DFT results

r²SCAN predicts that Ir2CaO6 in P-31m has a total magnetic moment per atom of 0.4 μB per atom.

GGA-PBEsol gives neutral antisite Fe on the Ni sublattice (Fe(Ni)) (next to 2 Fe, 2 Mn, 6 Ni and 2 Pd) in Ni3Pd3FeMn in P4mm (supercell size: 32 atoms) a mean density of states in a window of roughly ±0.4 eV centred on E_F of 0.775 states/eV per atom, a spin polarisation near the Fermi level of -28.09 %, a total magnetization of the cell of 40.05 Bohr magnetons and a maximum local spin moment of 3.706 Bohr magnetons.

MACE-MPA-0 (machine-learned potential) predicts that Pt2Ti2Mg in P4/mbm has a volume of 17 Å³ per atom.

r²SCAN predicts that Fe substituting for Nb in Sr2AlNbO6 in Fm-3m (1 in 4) has a total magnetization of the cell of 3 Bohr magnetons and a maximum local spin moment of 2.545 Bohr magnetons.

r²SCAN predicts that Ag substituting for Mn in CaMn2Bi2 in P-3m1 (1 in 12) has a lattice parameter a of 4.605 angstrom, a lattice parameter c of 7.669 angstrom, a ⟨d_NN⟩ (dopant site, 7-fold coordination) of 3.020 angstrom and a volume change per atom of -0.083 %.

HSE gives InTi3S6 (11-20) in R-3 (film thickness 8.7 Å) (remark: doubtful) an E_vac − E_F of 5.0 eV.

Measurements on undoped MgSiO3 (enstatite, Pbca) find a band gap of 8.8 eV (300 K, normal-incidence specular reflectance). HSE gives Bi substituting for Mg in bridgmanite (MgSiO3) in Pnma (1 in 8) a computed largest eigenvalue gap in the neighborhood of the Fermi level of 4.314 eV, a computed electronic gap between occupied and empty levels of 1.324 eV and a total magnetization of the cell of 1 Bohr magnetons.

HSE predicts that Ti2AlC MAX phase in P63/mmc has a mean density of states in a window of roughly ±0.4 eV centred on E_F of 0.264 states/eV per atom.